Computed values

Ba₅Au₂Zn [No. 140] | DFT-r2SCAN | plasma frequency 1.66 eV | Fermi velocity vF (rms) 2.29 ×10⁵ m/s | bulk resistivity × electron mean free path 44.7 ×10⁻¹⁶ Ω m² | minimum plasma frequency 1.51 eV | ωp,max 1.73 eV | ρλ along the most favorable axis 42.1 ×10⁻¹⁶ Ω m²
LaMg₂Pd₂Ga₂ [No. 166] | DFT-r2SCAN | plasma frequency 4.83 eV | Fermi velocity vF (rms) 6.15 ×10⁵ m/s | bulk resistivity × electron mean free path 13.8 ×10⁻¹⁶ Ω m² | minimum plasma frequency 3.48 eV | ωp,max 5.37 eV | ρλ along the most favorable axis 11.7 ×10⁻¹⁶ Ω m²
ScHf₂Zn₆ [No. 191] | DFT-r2SCAN | plasma frequency 4.28 eV | Fermi velocity vF (rms) 4.87 ×10⁵ m/s | bulk resistivity × electron mean free path 13.7 ×10⁻¹⁶ Ω m² | minimum plasma frequency 3.82 eV | ωp,max 5.09 eV | ρλ along the most favorable axis 9.70 ×10⁻¹⁶ Ω m²
Rb₃Na₂IrO₆ [No. 12] | DFT-r2SCAN | plasma frequency 0.91 eV | Fermi velocity vF (rms) 0.95 ×10⁵ m/s | bulk resistivity × electron mean free path 60.4 ×10⁻¹⁶ Ω m² | minimum plasma frequency 0.69 eV | ωp,max 1.11 eV | ρλ along the most favorable axis 42.6 ×10⁻¹⁶ Ω m²